Simulation summary

formula, case, theory, remark, ionisation energy (polarization's positive face) [eV], ionisation energy (polarization's negative face) [eV], electron affinity (polarization's positive face) [eV], electron affinity (polarization's negative face) [eV], theoretical band gap (counting any surface states) [eV]
a free-standing (001) film of 4 cation layers cut from polar orthorhombic (Pca21) ZrO2, "polar axis c, with 2 H2O taken up on each face and 1 × (H⁺ taken off on the positive face and H⁺ added on the negative face) per 27 Å² cell", one-shot HSE06 on r²SCAN+rVV10 orbitals and geometries, not checked against measurements; sensitive to the arrangement of H; the k-mesh can miss a band edge, 6.82, 6.42, 1.17, 0.77, 5.65